DFT results

Formula; Space group; Case; Functional; Remark; Result
Sn2P2Te5; P-3m1, No. 164; -; DFT-LDA; -; "elastic stiffness c44 49.06 GPa; ν (Hill average) 0.236"
MgCeCo2P2; P-3m1, No. 164; -; PBEsol+SOC; -; calculated band gap 0.00 eV
InAl4N5; I-4; -; TPSS; doubtful: it includes the strain energy of another functional's geometry; formation energy -1.14 eV/atom
scheelite HfGeO4; -; +2.4% [100] uniaxial strain, lateral dimensions fixed; GGA-PBEsol; -; "lowest zone-center optical phonon frequency (negative if imaginary) 132.1 cm^-1; mean electronic dielectric constant ε∞ 4.806; zero-frequency electronic refractive index (directional average) 2.192"
Rb2BaSn2Te4; C2/m, No. 12; -; GGA-PBEsol; -; mean atomic volume 38.6 Å^3/atom
Cu2In4SbPTe4; C222, No. 21; -; GGA-PBEsol; -; incompressibility 51 GPa
PdTl2F6; Fm-3m, No. 225; [110] axis strained uniaxially by -0.75%; PET-MAD-S 1.6 (machine-learned potential); -; mean atomic volume 17.4 Å^3/atom
Ti4Ru; I4/m, No. 87; -; HSE06 hybrid DFT; -; D(E) averaged from about 0.2 eV below to about 0.2 eV above EF 0.925 states/eV per atom
Sn2Si7C; R3m; -; HSE06 hybrid DFT; -; D(E) averaged from about 0.2 eV below to about 0.2 eV above EF 0.045 states/eV per atom
SrPd2GeP; I4mm, No. 107; -; optB88-vdW; -; mean atomic volume 19.5 Å^3/atom
AuAl3P4; P3m1; -; HSE06 hybrid DFT; -; lowest zone-center optical phonon frequency (negative if imaginary) 51.20 cm^-1
ZrScRh10; C2/m; -; DFT-LDA; -; mean atomic volume 14.1 Å^3/atom